{"compound": "gaseous Co(acac)(OOH)", "system": "acac: acetylacetonate", "method": "PW6B95-D3(BJ)//ωB97X-D3(BJ)", "energy of the doublet relative to the quartet [kJ/mol]": 29.0}
{"compound": "gaseous Ir(CH3CH2O)F5", "method": "r2SCAN-D4//ωB97X-D3(BJ)", "remark": "the doublet is spin-contaminated, so the true gap may be twice this; strong spin-orbit coupling is left out", "energy of the doublet relative to the quartet [kJ/mol]": 38.4}